Simulation summary

La₂NiO₄ (Cmce), under 5 GPa
functional: PBEsol
distance from O to its farthest first-shell neighbor: 2.324 Å
dilatation ΔV/V: -3.067 %

C₂₀H₁₇ClN₂O₄ (P1), under 1.5 GPa
functional: rVV10
distance from O to its farthest first-shell neighbor: 1.498 Å
dilatation ΔV/V: -7.470 %

C15Bi2O15W3 (P-1)
functional: r²SCAN+rVV10
distance from O to its farthest first-shell neighbor: 1.151 Å

NiGeO₂ (P1), under 2 GPa
functional: PBEsol
distance from O to its farthest first-shell neighbor: 2.056 Å
dilatation ΔV/V: -7.513 %

manganous oxide (Cm), under 6 GPa
functional: r2SCAN
distance from O to its farthest first-shell neighbor: 2.010 Å
dilatation ΔV/V: -4.806 %

Sr₂TeSeV₄O₁₆ (C2/m), under 4.5 GPa
functional: r2SCAN
distance from O to its farthest first-shell neighbor: 1.750 Å
dilatation ΔV/V: -9.307 %

CuNbO3 (C2/m), +1.5% uniaxial strain along [100]
functional: HSE06
distance from O to its farthest first-shell neighbor: 2.051 Å
average Poisson strain: -0.318 %

molybdic oxide (Cmcm), (100) biaxial strain, ε = +1.6%
functional: r²SCAN+rVV10
distance from O to its farthest first-shell neighbor: 1.956 Å
relative change in the (100) interplanar spacing: -0.241 %

C₆H₁₁NO₂ (P1̄), uniaxial [010] strain of +1%
functional: r²SCAN+D3(BJ)
distance from O to its farthest first-shell neighbor: 1.267 Å

ScVTa₂O₈ (P2), (001) biaxial strain, ε = -3%
functional: r2SCAN
distance from O to its farthest first-shell neighbor: 2.110 Å
relative change in the (001) interplanar spacing: 2.711 %

MgV₂O₅ (Cmcm), uniaxial [001] strain of -2.4%
functional: r2SCAN
distance from O to its farthest first-shell neighbor: 2.034 Å
average Poisson strain: 0.729 %

BaCr2O5 (Pmmn)
functional: HSE06
distance from O to its farthest first-shell neighbor: 2.004 Å